DFT results

Task: estimate the r2SCAN meta-GGA result for trigonal Zr$_9$Ta$_2$C$_{10}$O$_2$ [P$\bar{3}$m1, #164].
Answer: density 7.71 g/cm³, cohesive energy 7.75 eV/atom and states at Fermi level 0.209 per eV per atom